| formula | symmetry | method | ΔEf [eV atom⁻¹] |
|---|---|---|---|
| ScWTcRu | F-43m | DFT-r2SCAN | -0.34 |
| monoclinic In3AlTeSe5 | #6 | r²SCAN+rVV10 | -0.66 |